First-principles data

Compound & Space group & System & Method & V/N [A^3/atom] \\
\hline
Au3Sn & P63/mmc & - & r2SCAN & 19.3 \\
PbTiF$_6$ & Fm-3m & +3% uniaxial strain along [001] & MACE-MPA-0+D3(BJ) (machine-learned potential) & 21.3 \\